First-principles data

r2SCAN+rVV10 predicts that the reaction La-O + HF → La-F + H-O of one molecule with one La-O bond in a-LaAlO$_3$ (at one 2.5 Å bond picked as typical, with the attacked La bonded to 8 O, and the leaving O to 1 Al and 3 La at angles of 92°, 98° and 104° to the bond, in the product) (remark: a learned potential made the glass; other bonds change too; the molecule falls apart with no barrier) has a distance between the attacked La and the leaving O of 3.28 Å, a La···F separation of the attacked centre and the guest molecule's F of 2.39 Å, a distance between the attacking molecule's fluorine and the transferring hydrogen of 3.79 Å and an O(leaving)–H(transferred) distance of 0.99 Å.